Computed values

Calculations on the (010) surface of Rb2Au2SeTe in Amm2 (7.0 Å film) with HSEsol (remark: doubtful: the cells may differ in a second way, such as a distortion that only some of them made, so their differences needn't come from the stated change) yield an electron affinity of 2.52 eV.

With r2SCAN, we obtain for the (100) surface of AgNiO2 in C2/m (15.6 Å film) an electron affinity of 5.22 eV.

With SCAN+rVV10, we obtain for AlTlPo2(100) surface in I4/mcm, tetragonal (thickness t = 8.6 Å) an electron affinity of 4.69 eV.

With r2SCAN+D3(BJ), we obtain for ordered Mg0.75Zn0.25O(100) surface in Imm2, orthorhombic (thickness t = 5.2 Å) an electron affinity of 2.46 eV.

Calculations on a free-standing 2D crystal of ordered GaSe0.75S0.25 in Pmc2_1, orthorhombic (2L) with HISS+SOC (remark: doubtful) yield an electron affinity of 3.63 eV.

With PBEsol, we obtain for PdCs2Te2(010) surface in Immm, orthorhombic (thickness t = 12.3 Å) an electron affinity of 3.58 eV.

Calculations on wolframite-type nickel(II) molybdate(001) surface in P2/c, monoclinic (thickness t = 7.3 Å) with HSE06 (remark: not the ground state) yield an electron affinity of 4.98 eV.

Calculations on a (010) slab of BaMgF4 (barium magnesium tetrafluoride) (~7 Å thick, outermost F replaced by H) with PBEsol yield an electron affinity of 2.23 eV.

With N12-SX, we obtain for the (100) surface of Ba2HfS2Se2 in I4/mmm (12.3 Å film) an electron affinity of 3.18 eV.

With LDA, we obtain for CuMgP(001) surface in P4/nmm, tetragonal (thickness t = 18.3 Å) an electron affinity of 3.18 eV.

With PBEsol, we obtain for the (100) surface of AuAsO4 in I-4 (12.1 Å film) an electron affinity of 6.11 eV.

Calculations on the (001) surface of MgAl2GeO6 in C2/c (10.0 Å film) with HSE06 yield an electron affinity of 3.76 eV.